DFT results

Compound & Case & Functional & Smallest Cl-Rh spacing around the Cl solute [Å] & Bader charge of solute Cl [e] & Voronoi atomic volume of segregated Cl [Å^3] \\
\hline
Cl at the Σ5 (210)[001] symmetric tilt grain boundary in fcc Rh & most stable site, one solute atom per 0.81 nm² & r²SCAN & 2.26 & -0.41 & 15.3 \\